Calculated properties

At the HSE06 on r2SCAN geometries level, an In atom (bonded to 6 O; 3.66 Å from the defect) at an O vacancy holding one H (charge +1; as H on metal; the missing O was bonded to 2 Ga and 1 Zn; nearest metals Zn at 2.2 Å, Ga at 2.2 Å, Ga at 2.4 Å, Zn at 2.8 Å and Ga at 3.2 Å) in am-InGaZnO₄ (remark: such values missed their lab check, which had only other elements; a learned potential made the glass) shows a C_Q(¹¹⁵In) of 208 MHz.